Compound, Symmetry, Functional, Remark, Mixing energy relative to ZrTiO4 and ZrSnO4 in the Pmma structure [meV/atom]
SnTiZr2O8, "Pmma, #51", MACE-MPA-0 (machine-learned potential), doubtful: the cell and its end members may not have kept one structure, -2.669
SnTi3Zr4O16, "Pmm2, #25", HSE06, doubtful: the cell and its end members may not have kept one structure, 3.100